First-principles data

A P dopant on a Se site in TlPt$_{2}$Se$_{3}$ in P$\bar{3}$m1 was studied in r2SCAN with HSE06 band edges, where its ZPL (e⁻ capture at q = 0) equals 0.60 eV, its Franck–Condon shift for electron capture at charge 0 equals 0.17 eV, its average phonon energy ⟨ħω⟩ for electron trapping at a defect of charge 0 equals 29 meV, its lower limit on the Huang–Rhys factor for electron capture by a center of charge 0 equals 5.9, its classical barrier for nonradiative electron capture in the 0 charge state equals 0.27 eV and its emission peak energy for radiative electron capture in charge state 0 equals 0.43 eV.
Interstitial V in alpha-V2O5 in Pmmn was studied in r2SCAN+rVV10 with HSE06 band edges (remark: further charges may be stable), where its ZPL (e⁻ capture at q = +4) equals 1.90 eV, its Franck–Condon shift for electron capture at charge +4 equals 0.46 eV, its average phonon energy ⟨ħω⟩ for electron trapping at a defect of charge +4 equals 71 meV, its lower limit on the Huang–Rhys factor for electron capture by a center of charge +4 equals 6.5, its classical barrier for nonradiative electron capture in the +4 charge state equals 1.11 eV and its emission peak energy for radiative electron capture in charge state +4 equals 1.43 eV.